First-principles data

Cu5FeF8 in R-3m by PBE+U → largest on-site spin moment 4.350 μB